ωB97M-V/SMD//B3LYP-D4 run on Ge-Ge scission by HF2⁻(aq) (Ge model cluster: Ge(GeH3)(OH)2-GeH3), extra explicit waters: 3, etchant: 1 M, mechanism: associative (remark: this method missed its lab check; the change with temperature is unreliable; a lower path may exist; ωB97M-V's barriers for Ge and SiGe are far above those from measured etch rates) finished: Gibbs energy barrier at 80 °C (largest rise from the reactants or any minimum reached first) = 140.8 kJ/mol, log10 of the Eyring rate per bond in s⁻¹ (80 °C, 1 mol/L of etchant) = -8.0
ωB97M-V/SMD//B3LYP-D4 run on two-HF pathway for Si–N cleavage of the silicon nitride model cluster Si(NH2)3-N(SiH3)2 in water, 3 additional explicit water molecules, 1 M preassociated etchant, associative pathway (remark: this method missed its lab check; the change with temperature is unreliable; probably overstates the barrier, as another protonated group would leave first; another path, with a much lower barrier, may be taken instead; ωB97M-V's Si-N barriers are far below those from measured etch rates) finished: Gibbs energy barrier at 80 °C (largest rise from the reactants or any minimum reached first) = 80.3 kJ/mol, log10 of the Eyring rate per bond in s⁻¹ (80 °C, 1 mol/L of preassociated etchant) = 1.0
ωB97M-V/SMD//B3LYP-D4 run on the aqueous cleavage of the Si-Si bond of Si(OH)-Si at a corner of a ten-atom cage cut from silicon and capped with H, as on a (111) face (a cluster model of silicon) by OH⁻, 3 further explicit waters, etchant at 1 mol/L, direct path with no adduct (remark: this method missed its lab check; the change with temperature is unreliable; a lower path may exist) finished: Gibbs energy barrier at 80 °C (largest rise from the reactants or any minimum reached first) = 82.5 kJ/mol, log10 of the Eyring rate per bond in s⁻¹ (80 °C, 1 mol/L of etchant) = 0.7
ωB97M-V/SMD//B3LYP-D4 run on aqueous cleavage of the Al-N bond of Al(OH)2(H2O)-NHAl(OH)2(H2O) (a cluster model of AlN) by H2O2 (keeping its O-O bond), with 3 extra explicit water molecules and 1 M etchant, route where the new group first attaches to the metal (remark: this method missed its lab check; the change with temperature is unreliable; the metal has fewer neighbors than in many solids, so may react far more easily than its film; the metal may hold too few waters; ωB97M-V's barriers on metals are below measured ones; forms with a further bridge, which can be much lower, were left out) finished: Gibbs energy barrier at 80 °C (largest rise from the reactants or any minimum reached first) = 66.7 kJ/mol, log10 of the Eyring rate per bond in s⁻¹ (80 °C, 1 mol/L of etchant) = 3.0